Li2MnSiS4 (space group I-4) was studied in r²SCAN, where its rigidity modulus equals 19 GPa and its modulus of elasticity equals 50 GPa.
Within r²SCAN, Y4Pt2GeAs (space group Pm) is found to have a rigidity modulus of 46 GPa and a modulus of elasticity of 119 GPa.
Within r²SCAN, K3Ag2 (space group C2/c) is found to have a rigidity modulus of 5 GPa and a modulus of elasticity of 13 GPa.
CsHg3 (space group P6_3/mmc) was studied in r2SCAN+rVV10, where its rigidity modulus equals 4 GPa and its modulus of elasticity equals 11 GPa.
Zr6C3O2 (space group C2/m) was studied in PBEsol, where its rigidity modulus equals 119 GPa and its modulus of elasticity equals 297 GPa.
Within r²SCAN, Zr19C18O (space group R-3) is found to have a rigidity modulus of 176 GPa and a modulus of elasticity of 421 GPa.
K5P3O10 (space group C2/c) was studied in r2SCAN+rVV10, where its rigidity modulus equals 14 GPa and its modulus of elasticity equals 37 GPa.
Y2Ga7 (space group P-3m1) was studied in r²SCAN, where its rigidity modulus equals 32 GPa and its modulus of elasticity equals 85 GPa.
Zr4CuP (space group P4/mcc) was studied in r²SCAN, where its rigidity modulus equals 50 GPa and its modulus of elasticity equals 133 GPa.
Within r2SCAN+rVV10, Ag7Sn3 (space group P2_1/m) is found to have a rigidity modulus of 23 GPa and a modulus of elasticity of 65 GPa.
Within r²SCAN, Pt5Zn6 (space group Immm) is found to have a rigidity modulus of 42 GPa and a modulus of elasticity of 116 GPa.
LiCaBi (space group Pnma) was studied in r²SCAN, where its rigidity modulus equals 26 GPa and its modulus of elasticity equals 62 GPa.